Calculated properties

formula  symmetry  functional  result
Ce3Hf2P6Zr  C2/m  r²SCAN  modulus of the Ce atomic spin moment with SO coupling 0.79 Bohr magnetons; total spin magnetization with SOC 2.62 μB per formula unit
CsI6NaTc  P312  r2SCAN+rVV10  modulus of the Tc atomic spin moment with SO coupling 2.34 Bohr magnetons
CeIr2P2Pu  P-3m1  r²SCAN  modulus of the Ce atomic spin moment with SO coupling 0.45 Bohr magnetons; modulus of the Pu atomic spin moment with SO coupling 4.31 Bohr magnetons
InNpO4  Cmmm  r²SCAN  modulus of the Np atomic spin moment with SO coupling 1.66 Bohr magnetons
Ca2CuF8Pb  P-1  r2SCAN+U  modulus of the Cu atomic spin moment with SO coupling 0.79 Bohr magnetons; total spin magnetization with SOC 1.00 μB per formula unit
AlOsO4  I41md  r²SCAN  modulus of the Os atomic spin moment with SO coupling 1.14 Bohr magnetons
Ac2MnS6Sn  P2_1/c  r²SCAN  modulus of the Mn atomic spin moment with SO coupling 4.21 Bohr magnetons
PtInF6  C2/m  r2SCAN+rVV10  modulus of the Pt atomic spin moment with SO coupling 0.53 Bohr magnetons; total spin magnetization with SOC 0.96 μB per formula unit
Rb4LaNp3S8  R-3m  r2SCAN+rVV10  modulus of the Np atomic spin moment with SO coupling 3.52 Bohr magnetons; total spin magnetization with SOC 11.63 μB per formula unit
AuGeLa2  Fm-3m  r²SCAN  modulus of the La atomic spin moment with SO coupling 0.19 Bohr magnetons; total spin magnetization with SOC 0.80 μB per formula unit
Cr2Mn3Te8  P-3m1  r2SCAN+rVV10  modulus of the Mn atomic spin moment with SO coupling 3.95 Bohr magnetons; modulus of the Te atomic spin moment with SO coupling 0.18 Bohr magnetons; total spin magnetization with SOC 17.37 μB per formula unit
FeMnSn4  I422  r²SCAN  modulus of the Mn atomic spin moment with SO coupling 3.42 Bohr magnetons; modulus of the Fe atomic spin moment with SO coupling 2.64 Bohr magnetons
Br6NpPb  R-3  r2SCAN+rVV10  modulus of the Np atomic spin moment with SO coupling 2.82 Bohr magnetons; total spin magnetization with SOC 2.88 μB per formula unit
CsO8P2U  C2/m  r2SCAN+U  modulus of the U atomic spin moment with SO coupling 0.82 Bohr magnetons; total spin magnetization with SOC 0.93 μB per formula unit
RbCuPa2S5  I4/mcm  r²SCAN  modulus of the Pa atomic spin moment with SO coupling 0.72 Bohr magnetons; total spin magnetization with SOC 1.83 μB per formula unit
Ni2Pt3Sr  P6/mmm  r²SCAN  modulus of the Ni atomic spin moment with SO coupling 0.51 Bohr magnetons
CsAgPb2F8  P2/m  r²SCAN  modulus of the Ag atomic spin moment with SO coupling 0.42 Bohr magnetons
Ba2NpS2Se2  I4/mmm  r2SCAN+rVV10  modulus of the Np atomic spin moment with SO coupling 2.69 Bohr magnetons
I6LiRb2V  C2/m  r2SCAN+U+rVV10  modulus of the V atomic spin moment with SO coupling 2.02 Bohr magnetons
Fe9Hf2La  R-3m  r²SCAN  modulus of the La atomic spin moment with SO coupling 0.31 Bohr magnetons; modulus of the Hf atomic spin moment with SO coupling 0.65 Bohr magnetons; total spin magnetization with SOC 18.50 μB per formula unit
TlBaFe2Cl8  C2/m  r2SCAN+U+rVV10  modulus of the Fe atomic spin moment with SO coupling 3.71 Bohr magnetons; total spin magnetization with SOC 9.00 μB per formula unit
Au5HfMg4  P4/mmm  r²SCAN  modulus of the Hf atomic spin moment with SO coupling 0.30 Bohr magnetons; total spin magnetization with SOC 0.54 μB per formula unit
ordered MgW0.5Mo0.5O3  P1  r2SCAN+U  modulus of the W atomic spin moment with SO coupling 0.41 Bohr magnetons; modulus of the Mo atomic spin moment with SO coupling 1.72 Bohr magnetons
Br6NaPuRb  P-31c  r2SCAN+rVV10  modulus of the Pu atomic spin moment with SO coupling 3.81 Bohr magnetons; total spin magnetization with SOC 3.86 μB per formula unit